* Cu3Au-type TiIr3: DFT-LDA (remark: doubtful: it includes the strain energy of another functional's geometry) formation energy per atom -0.7 eV/atom
* ScAl2B3N6 (Cm): HSE06 hybrid DFT calculated largest gap near EF 4.314 eV, calculated gap between the highest occupied and lowest unoccupied levels 4.314 eV
* hafnium nickel silicide HfNiSi2 (P4/nmm), (100) facet, 14.6 Å thick film: DFT-LDA density of states N(E) averaged over approximately EF ± 0.2 eV 0.574 states/eV per atom
* V2AlN (P63/mmc): r2SCAN+D3(BJ) density of states N(E) averaged over approximately EF ± 0.2 eV 0.615 states/eV per atom
* InAl2AsSb2 (Imm2), (010) surface, 6.5 Å film: HISS calculated minimum vertical band gap 1.153 eV
* intermetallic Mg2Y2Cu (C2/c), neutral Cu on the Y site (CuY), 30-atom supercell: DFT (PBEsol) density of states N(E) averaged over approximately EF ± 0.4 eV 0.831 states/eV per atom
* sodium silver hafnium sulfide NaAg3HfS4 (P-43m), neutral vacant Ag site (VAg), 36-atom supercell, referenced to the pure elements: HSE06 hybrid DFT (remark: doubtful: it includes the strain energy of another functional's geometry) E_form 1.8 eV
* TaNiGe (P-62m), neutral Ge vacancy (next to 3 Ni and 6 Ta), 27-atom cell: r2SCAN-L density of states N(E) averaged over approximately EF ± 0.4 eV 0.706 states/eV per atom
* Rb2TeBr2Cl2I2 (C2/m): AM05 (remark: doubtful: it includes the strain energy of another functional's geometry) Rb2TeBr4I2–Rb2TeCl4I2 mixing energy (I4/m endmembers as reference) 0.749 meV atom⁻¹
* ordered Hf0.5Ti1.5CN (Pmmm), neutral vacant Hf site (VHf), 32-atom supercell, referenced to the pure elements: rev-vdW-DF2 (remark: doubtful: it includes the strain energy of another functional's geometry) E_form 7.2 eV
* β-As2Te3 (R-3m), Cr incorporated on the Te sublattice (CrTe) (3-fold site), substitution level 1/21: HSE06 hybrid DFT (remark: doubtful: it includes the strain energy of another functional's geometry) substitution energy 0.4 eV
* zirconium niobium telluride ZrNbTe4 (C2/m), neutral Zr on the Nb site (ZrNb), 36-atom supercell: HSE06+D3(BJ) density of states N(E) averaged over approximately EF ± 0.4 eV 0.408 states/eV per atom
* B4PAs2Sb (Cm): PET-MAD-S 1.6 (machine-learned potential) (remark: without LO-TO splitting) highest phonon wavenumber at q = 0 (without LO–TO splitting) 743 cm^-1
* intermetallic TiW3 (Fm-3m): HSE06 hybrid DFT density of states N(E) averaged over approximately EF ± 0.4 eV 0.690 states/eV per atom
* ScSbTe (100) (I4/mmm), 4.1 Å thick film: HSE06 hybrid DFT E_vac − E_VBM 5.3 eV
* MgPt5Ga (P4/mmm), neutral B interstitial, 28-atom cell: r2SCAN meta-GGA density of states N(E) averaged over approximately EF ± 0.4 eV 0.601 states/eV per atom